DFT results

Task: estimate the PBEsol result for O$_3$PbZn (No. 155) (R32 configuration, 57% heteroatomic pairs).
Answer: energy relative to the R3c order 11.88 meV/atom